reaction Co(EtCp)2* → Co(EtCp)* + (EtCp)* on Si-terminated CoSi2(111) precovered with 2.7 N(CH3)2 per nm², 1.49 nm² cell | rev-vdW-DF2 (remark: this method missed its lab check on clean surfaces' barriers; the clean surface's value is doubtful) | difference in gas-referenced transition-state energy between the covered and clean surfaces (covered − clean) 0.85 eV
Ga-Zn-O in the amorphous phase (Ga:Zn at. ratio 2:1), Zn atom (neighbours O at 1.95, 1.99, 2.01 and 2.02 Å; nearest metal Zn at 2.94 Å; 2.43 Å from the defect) at interstitial H (charge +1; as a hydroxyl; nearest metals Ga at 2.4 Å, Zn at 2.4 Å, Ga at 2.6 Å, Ga at 3.1 Å and Ga at 3.3 Å) | r2SCAN (remark: not checked against measurements; a learned potential made the glass; without the cell's charged background, about 0.2 eV higher per unit of positive charge; with the core hole its sign may differ) | Zn 1s XPS binding energy shift (initial-state approximation) referenced to the mean of all Zn sites in the defect-free film 0.70 eV | change in the atom's initial-state Zn 1s binding energy on introducing the defect 0.40 eV
amorphous Ga-Zn oxide (Ga:Zn = 5:1), Ga atom (bonded to 5 O; 3.15 Å from the defect) at interstitial H (charge -1; as H on metal; nearest metals Ga at 1.6 Å, Ga at 1.7 Å, Ga at 2.8 Å, Ga at 3.0 Å and Ga at 3.1 Å) | LAK on r²SCAN geometries (remark: such values missed their lab check; a learned potential made the glass; usually not the lowest form at this charge; the sign means little, as η is near 1) | ⁷¹Ga NMR quadrupolar coupling parameter C_Q 16.2 MHz
In-Ga-O in the amorphous phase (In:Ga at. ratio 1:2), Ga atom (bonded to 4 O; 3.49 Å from the defect) at interstitial H (charge -1; as a hydroxyl; nearest metals Ga at 2.5 Å, Ga at 2.6 Å, In at 2.6 Å, Ga at 2.8 Å and In at 2.8 Å) | LAK on r²SCAN geometries (remark: such values missed their lab check; a learned potential made the glass; metals trap two of the electrons, and in HSE06 such forms are almost never as stable as charge +1; includes a lasting rearrangement of the glass) | ⁷¹Ga NMR quadrupolar coupling parameter C_Q 24.4 MHz
cubic Ir [Fm-3m], random substitution of iridium by ruthenium, 5.8 per 100 lattice sites | PBEsol | volumetric mass density 22.1 g/cm3 | volume change relative to the perfect crystal with the same number of lattice sites (uncertainty at least 0.5 percentage points) -0.4 %
BN [F-43m], Cu on B's site, net spin 2 μB at charge 0 and 1 μB at charge -1, in a metastable form at charge 0 | r2SCAN (remark: such values missed their lab check) | luminescence band width at 0 K for capture of an electron by the defect with charge 0 0.46 eV
ZrHfO4 [Pc], H at an interstitial site neighboring substitutional Al on the Zr site, net spin 0 μB at charge 0 and 1 μB at charge -1 | r2SCAN (remark: one charge is never the lowest (negative U); one charge would lose its carrier to a band; the host also self-traps holes; such energies were too low in their lab check) | vertical luminescence energy for valence-band hole capture, initial defect charge -1 3.56 eV
amorphous In-Ga-Zn oxide (In:Ga:Zn = 2:3:1), O atom (bonded to 2 Ga and 1 Zn; 3.81 Å from the defect) at interstitial H (charge +1; as a hydroxyl; nearest metals Ga at 2.6 Å, Ga at 2.6 Å, In at 2.7 Å, Zn at 2.8 Å and Ga at 2.8 Å) | LAK on r²SCAN geometries (remark: such values missed their lab check; a learned potential made the glass; includes a lasting rearrangement of the glass) | oxygen-17 quadrupolar coupling C_Q 4.48 MHz
a single Ta adatom on Au(111) | RPBE (remark: the same calculation in r2SCAN+rVV10 missed its lab check on metal adatoms; the adatom is metastable, as it's lower once it enters or rearranges the surface) | Ead, free-atom reference (negative for exothermic adsorption) -3.804 eV
Hf(NH3)I4 adsorbate on the Hf/N-terminated HfN(100) facet | r²SCAN+rVV10//rev-vdW-DF2 (remark: the same calculation in rev-vdW-DF2 missed its lab check) | E_form using solid Hf and HI, NH3 and H2 gases as references -11.93 eV
O_i in a-In-Ga-Zn-O (In:Ga:Zn = 2:1:3), at a site where it rests at charge 0 as a peroxide ion, with O bonded to Zn at 1.95 Å, Zn at 2.13 Å, In at 2.24 Å, and O bonded to Zn at 2.02 Å, Ga at 2.16 Å, Zn at 2.47 Å | HSE06 (relaxed in HSE06) (remark: a learned potential made the glass; not checked against measurements, and a related check on crystals missed; one site in one model; a lower form of another sort isn't counted) | effective two-electron correlation energy (U_eff) -1.39 eV
diamond cubic Si [Fd-3m], Bi on Si's site next to interstitial Cl, in its lowest form at each charge | DD-r²SCAN | minimum principal component of the elastic dipole tensor for q = 0 (positive = expansive) 15.5 eV | intermediate principal elastic dipole component, charge 0 (sign convention: positive = expansive) 15.7 eV | maximum eigenvalue of the elastic dipole tensor Pij for q = 0 (positive = expansive) 30.1 eV
Ga vacancy near the Al2O3/As-terminated In0.5Ga0.5As(001) interface, 8.3 Å into the In0.5Ga0.5As from interface 1, the upper As-terminated (001) face of In0.5Ga0.5As against Al2O3, at a site bonded to 4 As | HISS (remark: one site in one model; shallow levels aren't counted; the defect moves or rebonds away from this site) | charge state with minimum formation energy at the In0.5Ga0.5As VBM 1 e | q (EF at In0.5Ga0.5As CBM) -3 e
amorphous In-Ga-Zn oxide (In:Ga:Zn = 1:1:4), O atom (bonded to 1 In and 3 Zn; 3.65 Å from the defect) at interstitial H (charge -1; as a hydroxyl; nearest metals Zn at 2.5 Å, In at 2.6 Å, Zn at 2.9 Å, In at 2.9 Å and Zn at 3.4 Å) | LAK on r²SCAN geometries (remark: such values missed their lab check; a learned potential made the glass; metals trap two of the electrons, and in HSE06 such forms are almost never as stable as charge +1; includes a lasting rearrangement of the glass) | oxygen-17 quadrupolar coupling C_Q 1.21 MHz
the reaction SiH2I2* → SiHI2* + H* on Si-terminated tetragonal WSi2(112) precovered with 5.6 I per nm², 1.24 nm² cell | RPBE//rev-vdW-DF2 (remark: not checked against measurements; the surface itself rearranges; the layer rearranges into a higher form than its reference, and a lower one may exist; the layer has a lower arrangement that the search missed; may include a further rebuilding of the surface) | ΔE_rxn (species adsorbed separately) 1.36 eV
vapor-phase conversion of ScHCl2 and BH3 into ScH2Cl and BH2Cl by exchange of ligands | ωB97M-V//ωB97X-D3(BJ) (remark: not checked against measurements) | molar reaction enthalpy ΔrH at T = 298 K 124.0 kJ/mol | molar Gibbs energy change on reaction at 100 °C and a pressure of 1 bar 119.5 kJ/mol | molar Gibbs energy change on reaction at 200 °C and a pressure of 1 bar 118.1 kJ/mol | molar Gibbs energy change on reaction at 300 °C and a pressure of 1 bar 116.6 kJ/mol | molar Gibbs energy change on reaction at 400 °C and a pressure of 1 bar 115.0 kJ/mol
α-Al2O3 [R-3c], Au at an interstitial site, charge 0, spin 1/2, about C1 symmetry, nucleus: O with 3 Al at 1.82 to 1.95 Å and 1 Au at 2.23 Å, 2.23 Å from the atom with the most spin | r²SCAN on HSE06 geometries (remark: this charge is never the stable one; in a test radical the isotropic part was over 25% off the all-electron value) | ¹⁷O isotropic hyperfine coupling constant -104 MHz | A_dip(¹⁷O) (A∥ = A_iso + 2A_dip) -24.7 MHz
In-Ga-O in the amorphous phase (In:Ga at. ratio 3:1), O atom (neighbours Ga at 1.82 Å (which has 5 O), Ga at 1.96 Å (6 O), In at 2.13 Å (6 O), In at 2.38 Å (6 O)), defect-free, quenched sample 8, 1 eV broadening, energy scale calibrated to ZnO's measured peak | LAK with a full core hole on r²SCAN geometries (remark: not checked against measurements; a learned potential made the glass) | O K-edge XANES peak height (absolute cross section, peak 1 of 3) 1.02 Mb | σ_abs at O K-edge peak 2 of 3 0.96 Mb | O K-edge XAS peak height (absolute cross section, 3rd of 3 peaks) 0.71 Mb
GaP, substitutional Sb on the Ga site, in its lowest form at each charge | HSE06 (remark: not checked against measurements) | (0/+1) level relative to the valence band maximum 1.44 eV | pressure coefficient of the energy separation from the VBM up to the (+1/0) level 16 meV/GPa | pressure coefficient of the energy separation from the (+1/0) level up to the CBM -36 meV/GPa
amorphous In2O3, H atom (neighbours In at 1.79 Å (which has 5 O); nearest O at 2.58 and 2.81 Å; H at 2.29 Å) at an O vacancy holding two H (charge 0; as two H on metals; the missing O was bonded to 3 In; nearest metals In at 2.2 Å, In at 2.3 Å, In at 2.4 Å, In at 3.2 Å and In at 3.2 Å) | LAK on r²SCAN geometries (remark: such values missed their lab check, which had only other elements; a learned potential made the glass) | ²H C_Q 0.055 MHz | asymmetry parameter η of the electric field gradient tensor 0.15
cubic Al3GaP4 [P-43m], substitutional Rh on the Ga site, an ordered alloy, with the pure elements as reservoirs | rev-vdW-DF2 with HSE06 band edges (remark: not checked against measurements) | defect formation energy with EF halfway between the VBM and CBM 2.12 eV | thermodynamically stable charge state at EF = E_VBM + Eg/2 0.00 e
AlN, H at an interstitial site neighboring substitutional Ca on the Al site, net spin 0 μB at charge 0 and 1 μB at charge -1, in a metastable form at charge -1 | DD-r²SCAN (remark: one charge is never the lowest (negative U)) | (-1/0) level relative to the valence band maximum 6.04 eV | (-1/0) level's depth below the conduction band minimum 0.61 eV
H2 adsorbed on Al/Sc-terminated Al3Sc(111) precovered with 16.4 Al per nm², 1.16 nm² cell | rev-vdW-DF2 (remark: this method missed its lab check on clean surfaces) | E_ads (negative if bound) -0.06 eV
an O vacancy holding one H in amorphous In-Si oxide (In:Si = 5:1) | HISS (remark: a learned potential made the glass; not checked against measurements; in r2SCAN it would probably ionise first at some sites) | SD over sites of the lowest one-hop barrier from H on a metal to a hydroxyl, charge state +1 0.58 eV | lowest single-hop barrier, standard deviation over sites (q = +1, H moves among the metals) 0.57 eV